Calculated properties

Ni2Al3 [P-3m1], I trapped at a vacancy of Al, the lowest of the inequivalent Al sites by PBEsol on rescaled r2SCAN geometries (remark: not checked against measurements; the lowest interstitial has a host atom off its site, which may take a high barrier to reach; in the undisturbed crystal it would dissolve less, bind to vacancies much more strongly and perhaps move faster; includes the vacancy's move to another kind of site) -> log10 of the vacancies per host atom needed to trap half of the I (100 °C) -55.5, log10 of the vacancies per host atom needed to trap half of the I (400 °C) -30.6, log10 of the vacancies per host atom needed to trap half of the I (800 °C) -19.1